First-principles data

LiBaLaTeO6 (F-43m, cubic) / r²SCAN+D4 / volume per atom: 12.7 Å^3/atom
GeSi7 (Amm2) / Tersoff (force field) / volume per atom: 20.3 Å^3/atom